[r²SCAN+rVV10] triclinic NbSe2Cl2 (P-1): E_form = -1.17 eV atom⁻¹
[BEEF-vdW] monoclinic SnCo2Na2Se5 (C2): calculated band gap E_g = 0.53 eV
[r²SCAN+U+rVV10] NiMn(OH)6 (P1): magnetization M = 0.36 μB/atom
[r²SCAN+rVV10] CuScSe2 (P3m1): mean atomic volume = 20.6 Å^3/atom
[DFT (PBE)] Lu3Pt5Al (P-62m), no spin: mean atomic volume = 18.7 Å^3/atom
[DFT (r2SCAN)] cubic AuRbO3 (Pm-3m), no spin: calculated density = 7.97 g/cm3, cohesive energy = 2.71 eV atom⁻¹, D(E_F) = 1.60 per eV per atom
[DFT (PBE)] K2MgSn (P63/mmc): E_form = -0.16 eV atom⁻¹
[r²SCAN+rVV10] tetragonal Ta7S (P4/nmm), no spin: mean atomic volume = 17.6 Å^3/atom
[hybrid DFT (HSE06)] cubic Hf2LaNaO6 (Fm-3m): calculated smallest direct gap = 4.67 eV
[hybrid DFT (HSE06)] BiAsO4 (I41/a): magnetization M = 0.00 μB/atom
[DFT (PBE)] quaternary Heusler AlCoMnV: calculated density = 6.76 g/cm3, decomposition energy ΔE_d (compound minus competing phases) = 51 meV atom⁻¹, cohesive energy = 4.82 eV atom⁻¹, D(E_F) = 0.06 per eV per atom
[r²SCAN+rVV10] rhombohedral FeNiO3 (R32): magnetization M = 0.00 μB/atom
[DD-r²SCANH with spin-orbit coupling] orthorhombic Cu2LiNaS2 (Pmc2_1): smallest vertical gap relative to the band gap E_g, both from DD-r2SCANH = 0.17 eV
[DFT (r2SCAN)] monoclinic Ni2TeSe3 (P2_1): mean atomic volume = 19.4 Å^3/atom
[DFT (r2SCAN)] orthorhombic AgCa2 (Pnma): mean atomic volume = 30.5 Å^3/atom
[r²SCAN+rVV10] Ba2Ir (P-3m1): calculated band gap E_g = 0.00 eV